Simulation summary

crystal, space group, functional, remark, top zone-centre optical mode [cm^-1]
monoclinic Li2BiSbS4, #10, r²SCAN+D3(BJ), without LO-TO splitting, 285